Computed values

Calculations on a single Ag adatom on Au(111) under 1.5% of biaxial compression with r²SCAN+rVV10 yield a distance to the nearest Au atom (at the easiest hop's saddle) of 2.66 Å, a height above the clean surface's outermost atom (at the easiest hop's saddle) of 2.09 Å, a Bader charge (at the easiest hop's saddle) of 0.27 e and a magnitude of its Hirshfeld spin moment (at the easiest hop's saddle) of 0.00 μB.